First-principles data

1. monoclinic ZrO₂ (space group P2₁/c, No. 14), pair made of a chlorine atom occupying an oxygen lattice site and a fluorine atom occupying an oxygen lattice site, charge +1, spin 1/2, on the O site with 3 Zr at a mean 2.09 Å and the O site with 3 Zr at a mean 2.09 Å, about C1 symmetry, nucleus: Zr with 5 O at 2.11 to 2.21 Å, 1 F at 2.30 Å and 1 Cl at 2.45 Å, with the most spin: r2SCAN on HSE06 geometries (remark: hardly checked against measurements for such a metal; much of the isotropic part may be the PAW potential's error; the isotropic part is numerically unsure by about 3 MHz; the orbital term is left out, and may be large; the isotropic part lacks core polarization; in a test radical the isotropic part was over 25% off the all-electron value) isotropic hyperfine parameter a for zirconium-91 75.8 MHz